- CuPSiZr in P4/nmm, #129, neutral Va_Si center, 32-site supercell: r2SCAN (remark: doubtful) density of states N(E) averaged over approximately E_F ± 0.4 eV 0.209 states/eV per atom
- LiSSeTl in I212121, #24: r2SCAN a 5.799 angstrom, lattice parameter b 5.954 angstrom, lattice parameter c 11.80 angstrom
- Zn4STeSe2 in Pm: PBEsol m_h* (harmonic average over directions) 0.244 mₑ, median energy of optical transitions 5.105 eV, mixing energy relative to Zn4STe3 and Zn4SSe3 in the R3m structure 11.41 meV atom⁻¹
- Pt3Ti5 in P-4m2, #115: r2SCAN density of states N(E) averaged over approximately E_F ± 0.4 eV 0.771 states/eV per atom
- Pt7Sb2Sn in I4/mmm, #139, (100) facet, 4.0 Å thick film: r2SCAN theoretical bandgap 0.0 eV
- O12Sc7Sn in C2, #5, dopants on mutually distant sites: HSE06 theoretical maximum bandgap in the neighbourhood of the Fermi energy 2.837 eV, theoretical energy gap between occupied and unoccupied states 2.837 eV, pairwise interaction energy ΔE_int (positive = repulsive) -1.179 eV
- CSn2Y4 in I4/mmm, #139, (100) facet, 7.1 Å thick film: SevenNet-l3i5 (machine-learned potential) E_surf 0.9 J m-2
- MgLa2Cu3Zn4 in P-4m2, neutral Cu-on-Mg antisite, 40-atom cell, from the pure elements: SevenNet-0 (machine-learned potential) formation energy E_f 0.1 eV
- IrTa4W3 in Pmmm, #47: HSE06 density of states N(E) averaged over approximately E_F ± 0.4 eV 0.406 states/eV per atom, arithmetic mean of the Voigt and Reuss shear moduli 112.2 GPa, Young's modulus (Voigt–Reuss–Hill average) 296.1 GPa, ν (Hill average) 0.320
- AgAu2 in Fddd, #70, Mg_Ag center, substituted fraction x = 1/8: BLYP (remark: doubtful: it includes the strain energy of another functional's geometry) energy of substitution -1.6 eV
- Co5Fe, thin (010)-oriented layer, thickness ~10 Å, Pt replacing the outermost Co atoms: PBEsol mean nearest-neighbour distance 2.447 angstrom, out-of-plane distance between the outermost atoms 9.583 angstrom, shortest interatomic distance between a substituted site and the remainder of the film 2.548 angstrom
- V3PtRh4 in Amm2: BEEF-vdW density of states N(E) averaged over approximately E_F ± 0.4 eV 1.073 states/eV per atom
- B2Cr2Ni in Immm, #71, (010) facet, 10.8 Å thick film: TM theoretical bandgap 0.0 eV
- Au2InSn, thin (11-20)-oriented layer, film thickness ~8 Å, plane indexed on the ordered lattice, Al replacing the outermost In atoms: r2SCAN electron work function 4.6 eV
- Ba3Nb2O9Sr in P-3m1, #164, Na_Ba center (12-fold site), substituted fraction x = 1/9: r2SCAN+D3(BJ)-ATM total spin moment per cell 1 Bohr magnetons, max. atomic spin moment m_s 0.145 Bohr magnetons
- BeTe4Zn3 in I-42m, #121, I_Te center, substituted fraction x = 1/16: vdW-DF2 theoretical maximum bandgap in the neighbourhood of the Fermi energy 1.454 eV, theoretical energy gap between occupied and unoccupied states 0.000 eV
- TiV8Mo3 in P3m1, Ta substituting for V (site 1 of 4), 1 in 24: r2SCAN a 4.983 angstrom, lattice parameter c 8.039 angstrom, doped-site bond distance d_avg, averaged over the 6 nearest neighbours 2.568 angstrom, per-atom volume change ΔV/V_0 1.092 %
- AlNi5 in Pmmn, #59, (010) facet, 11.1 Å thick film: r2SCAN E_surf 2.6 J m-2
- MoFePtNi, (100) film, about 7 Å thick, with Mn for the outermost Fe: PBEsol+DMFT theoretical bandgap 0.0 eV
- cubic indium(III) oxide, As_In center (site 1 of 2), substituted fraction x = 1/16: HSE06 theoretical maximum bandgap in the neighbourhood of the Fermi energy 1.738 eV, theoretical energy gap between occupied and unoccupied states 1.738 eV; vs experiment: undoped In2O3 (bixbyite, Ia-3): band gap = 2.9 eV (direct)
- SnNi2SeS2 in C2/m: r2SCAN E_f -0.4 eV atom⁻¹
- CN3Ti3V in R3m, #160, (11-20) facet, 4.4 Å thick film: r2SCAN electron work function 3.5 eV
- ordered Ba0.5Sr0.5ZnO2 in Amm2, #38: mBJ electron band mass 0.45 mₑ
- Re3S4TaTe4 in R3m, #160, As_Te center (next to 3 Re), substituted fraction x = 1/16: BEEF-vdW density of states N(E) averaged over approximately E_F ± 0.4 eV 0.414 states/eV per atom